First-principles data

Task: estimate the DFT-r2SCAN result for an O atom (bonded to 2 Ga and 1 Zn; 2.51 Å from the defect) at an O vacancy (charge 0; the missing O was bonded to 2 Ga and 2 Zn; nearest metals Ga at 1.4 Å, Ga at 1.6 Å, Zn at 2.3 Å, Zn at 2.8 Å and Zn at 2.9 Å) in amorphous Ga-Zn oxide (Ga:Zn = 1:1) (remark: such values missed their lab check; a learned potential made the glass).
Answer: ¹⁷O quadrupolar coupling constant C_Q 5.29 MHz and asymmetry parameter η of the electric field gradient tensor 0.57

Task: estimate the RPBE ΔSCF on r²SCAN+rVV10 geometries result for an F atom (bonded to C, and to Mo of the surface; F-C 1.45 Å, F-surface Mo 2.34 Å; one of 2 alike) of intact adsorbed hexafluorobutadiene on bare Mo(110) (coverage 0.89 per nm²) (remark: its lab check passed, but had no case like this; at best metastable, as a reacted form is lower).
Answer: binding energy Eb of the fluorine 1s level with respect to the Fermi energy after calibration to one experimental line 685.79 eV

Q: What does PBEsol at r²SCAN's lattice give for the fluorine-hydrogen pair (F(O)–Hᵢ) in zirconium silicate (ZrSiO₄) [I4₁/amd, No. 141] (charge -1, C1 symmetry, local vibrational mode: the 3rd highest of 4, a bend or wag of H across its bond to Si, in a phonon gap) (remark: its lab check passed, but had no case like this)?
A: The wave number within the harmonic approximation is 794 1/cm.

Task: estimate the harmonic transition-state theory on r²SCAN+rVV10//rev-vdW-DF2 result for the reaction WCl6* + H* → WCl5* + HCl* on Si-terminated tetragonal WSi2(112) (remark: the same calculation in rev-vdW-DF2 missed its lab check on barriers; only an estimate, as no saddle converged).
Answer: 200 °C forward rate constant per site at unit coverages, log10(k/s⁻¹) -1.2, 300 °C forward rate constant per site at unit coverages, log10(k/s⁻¹) 1.2, 400 °C forward rate constant per site at unit coverages, log10(k/s⁻¹) 2.9 and log10 of the reverse rate constant in s⁻¹ at 300 °C, per site at unit coverages 4.1

Task: estimate the r²SCAN+rVV10 result for a surface O atom (bonded to Ir, and to C of the adsorbate; 0.8 Å above the adsorbate-free surface's top heavy atom) beside intact adsorbed CoCp(CO)2 on Ir(111)-(2×2) with 0.25 ML of O in fcc sites (adsorbate coverage of 0.98 per nm²) (remark: partly dissociated, with a bond stretched by over 18%; at best metastable, as a reacted form is lower; a bond of the surface opens).
Answer: r(O-Ir) 2.02 Å and oxygen–carbon bond distance to the adsorbate 1.31 Å

Q: What does rev-vdW-DF2//r²SCAN+rVV10 give for 3-hexyne adsorbed on Si(100)-(2×1) with two H per dimer, one on each dimer atom (cell footprint 1.18 nm²) (remark: not checked against measurements)?
A: The molecular ΔE_ads (negative for binding) is -0.37 eV.

Task: estimate the DFT-r2SCAN result for the phosphorus-sulfur pair (P(Si)–S(O)) in quartz (silica) [P3₂21, No. 154] (charge -1, C1 symmetry, local vibrational mode: the highest of 2 found about its light atoms, mostly of atoms other than the defect's P, in a phonon gap) (remark: its lab check passed, but had no case like this; further local modes may be missing).
Answer: wave number within the harmonic approximation 970 1/cm

Task: estimate the r²SCAN-D4//ωB97X-D3(BJ) result for gaseous RuS2 (name: ruthenium disulfide) (remark: the singlet is spin-contaminated, so the true gap is probably about twice this; a ground state's spin is unsure).
Answer: singlet–triplet electronic energy gap (ES − ET) 0.15 eV

Q: What does DFT-r2SCAN give for an O atom (bonded to 2 In and 1 Ga; 2.47 Å from the defect) at an O vacancy (charge 0; the missing O was bonded to 1 In and 2 Ga; nearest metals Ga at 1.5 Å, Ga at 1.6 Å, In at 2.3 Å, Zn at 3.1 Å and Ga at 3.4 Å) in amorphous phase of In-Ga-Zn-O with 1:1:2 cation stoichiometry (remark: such values missed their lab check; a learned potential made the glass; the sign means little, as η is near 1)?
A: The ¹⁷O quadrupolar coupling constant C_Q is 5.20 MHz and the asymmetry parameter η of the electric field gradient tensor is 0.94.

Q: What does DFT-r2SCAN give for the aluminum-carbon pair (Al(Hf)–C(O)) in ordered Hf₀.₅Zr₀.₅O₂ [Pc, No. 7] (polar orthorhombic phase, Hf and Zr in alternate (001) planes, charge +3, on the O site with 2 Hf at 2.04 to 2.13 Å and 1 Zr at 2.17 Å, atom: C with 2 O at 1.29 to 1.31 Å and 1 Al at 1.96 Å, part of the defect)?
A: The net Bader charge on C in the ground state is 1.04 e.

Task: estimate the r²SCAN + Boltzmann transport with a constant mean free path result for C14 ScOs₂ (r2SCAN-relaxed structure) (remark: this method missed its lab check; a component's sign depends on the scattering that is assumed; so anisotropic that a polycrystal's value can lie far from the mean).
Answer: low-field ordinary Hall constant at 295 K for a field applied along the a direction (positive if hole-like) 1.34 ×10⁻¹⁰ m³/C, normal Hall coefficient at 295 K in a weak magnetic field parallel to c (negative for n-type conduction) 0.735 ×10⁻¹⁰ m³/C and ordinary ⟨RH⟩ (295 K, B → 0, orientation average) 1.14 ×10⁻¹⁰ m³/C

Task: estimate the DFT-r2SCAN result for an O atom (bonded to 4 In at 2.12 to 2.57 Å) in a-In₂O₃ (pristine, quenched model 4) (remark: such values missed their lab check; a learned potential made the glass).
Answer: ¹⁷O quadrupolar coupling constant C_Q 2.22 MHz and asymmetry parameter η of the electric field gradient tensor 0.30

Task: estimate the harmonic transition-state theory on optB88-vdW//rev-vdW-DF2 result for the reaction Rh(cyclo[CCHCHCHCH])(CO)2* → Rh(CO)2* + cyclo[CCHCHCHCH]* on Si-terminated MnP-type RhSi(011) (axes b < a < c) (remark: the same calculation in rev-vdW-DF2 missed its lab check on barriers).
Answer: log10 of the rate constant of the forward reaction in s⁻¹ at 200 °C 7.0, log10 of the rate constant of the forward reaction in s⁻¹ at 300 °C 8.1, log10 of the rate constant of the forward reaction in s⁻¹ at 400 °C 8.8 and log10 of the reverse rate constant in s⁻¹ at 300 °C, per site at unit coverages 4.0

Q: What does DFT-r2SCAN give for interstitial Na at the coherent twin boundary on (111) in CdTe [F-43m] (a rotation twin, charge +1)?
A: The Q_Bader(Na), lowest-energy fault site is 0.84 e, the nearest-neighbour distance of Na at the lowest-energy site in the fault is 3.138 Å, the net atomic charge of Na from Bader analysis, far from the fault is 0.83 e and the distance between Na and its closest neighboring atom, far from the fault is 3.076 Å.

Q: What does DFT-HSE06 give for substitutional gold on the gallium site in IGZO (InGaZnO₄) [P2/m, No. 10] (chemically ordered cations, lowest-energy relaxed structure in each charge state) (remark: not checked against measurements)?
A: The relaxation volume ΔV_rel of the -1 charge state, Fermi energy at the valence band edge is 10.3 Å^3 and the relaxation volume ΔV_rel of the -1 charge state, Fermi energy at the conduction band edge is 6.6 Å^3.

Task: estimate the LDA on rescaled PBEsol geometries result for the step along [010] on the Al-ended (100) surface of NiAl [Pm-3m] (unreconstructed, one layer high, from the vicinal (201) surface with terraces 5.7 Å wide, lowest-energy edge termination in PBEsol at midway chemical potentials, whose least coordinated atom is Al with 8 neighbours, with 0.5 fewer Al atoms per period than the crystal and its terraces would have) (remark: such dipoles came out smaller than the few measured ones).
Answer: step-edge dipole p_step per unit cell along the step (positive if the work function drops) -0.168 D